At the SevenNet-0 (machine-learned potential) level, Ir3Co4 (space group Imm2) (remark: not the ground state; without LO-TO splitting) shows a highest optical phonon frequency at Γ of 215 1/cm.

According to PET-OMat-S (machine-learned potential), ScNbMnFe (space group P42/mmc) (remark: without LO-TO splitting) has a highest optical phonon frequency at Γ of 296 1/cm.

According to GGA-PBEsol, KTlO (space group C2/m) (-1.2% axial strain in the [010] direction) (remark: without LO-TO splitting) has a highest optical phonon frequency at Γ of 358 1/cm.

According to PET-OMAD-S (machine-learned potential), RbLi3Al4H4 (space group Pm) (remark: without LO-TO splitting) has a highest optical phonon frequency at Γ of 1502 1/cm.

According to PET-OMAD-S (machine-learned potential), Zr2TiC2 (space group P4/mbm) (remark: without LO-TO splitting) has a highest optical phonon frequency at Γ of 602 1/cm.

According to rVV10, UO2H2 (space group R-3m) (remark: without LO-TO splitting) has a highest optical phonon frequency at Γ of 1151 1/cm.

At the PET-OMat-S (machine-learned potential) level, Pu2Fe (space group P-62m) (remark: without LO-TO splitting) shows a highest optical phonon frequency at Γ of 101 1/cm.

At the PET-OMAD-S (machine-learned potential) level, Zr3Bi2Ga (space group Cmcm) (remark: without LO-TO splitting) shows a highest optical phonon frequency at Γ of 210 1/cm.

According to r2SCAN+rVV10, SnIn4Se7 (space group P-3m1) (remark: without LO-TO splitting) has a highest optical phonon frequency at Γ of 203 1/cm.

At the PET-OMAD-S (machine-learned potential) level, ordered Ba3As1.5P0.5 (space group Cm) (remark: without LO-TO splitting) shows a highest optical phonon frequency at Γ of 191 1/cm.

At the GGA-PBEsol level, Cu2HfP2 (space group P-3m1) ((0001) biaxial strain, ε = -1%) (remark: without LO-TO splitting) shows a highest optical phonon frequency at Γ of 361 1/cm.

At the SevenNet-l3i5 (machine-learned potential) level, Hg2Cd2S3Te (space group Cm) (remark: without LO-TO splitting) shows a highest optical phonon frequency at Γ of 259 1/cm.